Calculated properties

SevenNet-l3i5 (machine-learned potential) run on KPrS2 (space group No. 166), +0.8% (0001) biaxial strain finished: total energy per atom referenced to zero strain = 0.963 meV/atom, mean in-plane stress σ∥ (positive = tensile) = 0.664 GPa